{"formula": "BaAgAs", "sg": "P63/mmc", "xc": "r2SCAN+rVV10", "highest phonon frequency [cm-1]": 194, "highest longitudinal phonon frequency at gamma [cm-1]": 184, "mean phonon frequency [cm-1]": 104, "Debye temperature of the mean phonon frequency [K]": 200, "widest phonon gap [cm-1]": 11, "zero point energy [meV/atom]": 19.3}
{"formula": "Fe2K4O5", "sg": "P2_1/c", "xc": "r2SCAN+U and HSE06", "highest polar longitudinal frequency [cm-1]": 715}
{"formula": "As2AuPdSr2", "sg": "P-6m2", "xc": "PBEsol with spin–orbit coupling", "plasma energy [eV]": 3.6, "root mean square Fermi speed [×10⁶ m/s]": 0.72, "coupling weighted logarithmic mean phonon energy [meV]": 12, "coupling weighted root mean square phonon energy [meV]": 15, "lambda times mean square phonon energy [meV²]": 54, "phonon energy below which half of lambda lies [meV]": 11}
{"formula": "InAs3O9", "sg": "Cc", "xc": "r²SCAN", "powder d [pm/V]": 1.50, "largest d with pump and harmonic polarised alike [pm/V]": 2.12, "Miller ratio [pm/V]": 0.183}